First-principles data

Q: What does r2SCAN+U give for BaGaUO5 [C2/c]?
A: The V/N is 16.4 Å³/atom.

Q: What does r2SCAN+rVV10 give for triclinic C16H13ClO3S [P-1]?
A: The V/N is 10.2 Å³/atom.

Task: estimate the r2SCAN+rVV10 result for monoclinic C21H15FO2S [P21].
Answer: V/N 9.6 Å³/atom

Q: What does r²SCAN give for orthorhombic La5YGa6 [Cmmm]?
A: The V/N is 26.1 Å³/atom.

Q: What does r²SCAN give for tetragonal CaPt2GaSn [P4/nmm]?
A: The V/N is 20.5 Å³/atom.

Q: What does r²SCAN give for InGeTaO6 [P-31c]?
A: The V/N is 11.4 Å³/atom.

Task: estimate the r²SCAN result for monoclinic Sr2Ac3PaN6 [C2/m].
Answer: V/N 19.2 Å³/atom

Q: What does r²SCAN give for tetragonal CsBa2Mn2H11 [I4/mmm]?
A: The V/N is 15.8 Å³/atom.

Q: What does r²SCAN give for tetragonal ScPd5B [P4/mmm]?
A: The V/N is 14.3 Å³/atom.

Task: estimate the r²SCAN result for cubic Co4GaS8 [F-43m].
Answer: V/N 16.6 Å³/atom

Task: estimate the r2SCAN+rVV10 result for orthorhombic Na5Br4Cl [Immm].
Answer: V/N 24.8 Å³/atom

Q: What does r²SCAN give for Mg2IrB6 [Pbam]?
A: The V/N is 9.4 Å³/atom.

Task: estimate the r²SCAN result for cubic Ra2MgPoO6 [Fm-3m].
Answer: V/N 14.9 Å³/atom

Q: What does r²SCAN give for monoclinic Mg2In6Ga [C2/m]?
A: The V/N is 23.7 Å³/atom.

Q: What does r2SCAN+rVV10 give for monoclinic Cs2Li2SnCl6 [C2/m]?
A: The V/N is 30.6 Å³/atom.

Task: estimate the r2SCAN+U result for triclinic ZnFeF5 [P-1].
Answer: V/N 12.5 Å³/atom

Task: estimate the r²SCAN result for orthorhombic NiPd5Zn6 [Cmmm].
Answer: V/N 13.6 Å³/atom

Q: What does r2SCAN+rVV10 give for Sr2ScO3Br [P4/nmm]?
A: The V/N is 17.5 Å³/atom.

Q: What does r2SCAN+rVV10 give for monoclinic Cs2CeI4Cl2 [C2/m]?
A: The V/N is 41.3 Å³/atom.

Task: estimate the r2SCAN+rVV10 result for CePuBr6 [C2/m].
Answer: V/N 36.1 Å³/atom

Q: What does r2SCAN+rVV10 give for monoclinic C11H16Cl2N2OPd [C2]?
A: The V/N is 9.8 Å³/atom.

Q: What does r²SCAN give for orthorhombic Zr2NbCo2 [Immm]?
A: The V/N is 16.8 Å³/atom.

Task: estimate the r²SCAN result for hexagonal Sc2IrGa3 [P63/mmc].
Answer: V/N 16.6 Å³/atom

Q: What does r²SCAN give for hexagonal TiZnGa [P-6m2]?
A: The V/N is 15.1 Å³/atom.